r²SCAN run on GePb11 (space group P31m) finished: density of states within about 0.4 eV of the Fermi level = 0.348 states/eV per atom